compound  space group  functional  calculated smallest direct gap [eV]
Ca2YF7  C2, no. 5  HSE06  9.42
BaCdZnO3  C2/m  r²SCAN  1.88